We ran r2SCAN on HSE06 geometries on P on N's site in β-Si3N4 (P63/m) (charge +1, spin 1/2, on the N site with 3 Si at a mean 1.73 Å, about C3h symmetry) (remark: this charge is never the stable one) and found that its total spin-up minus spin-down population of the N atoms is 0.34 electrons, its total spin-up minus spin-down population of the P atoms is 0.63 electrons and its total spin-up minus spin-down population of the Si atoms is 0.03 electrons.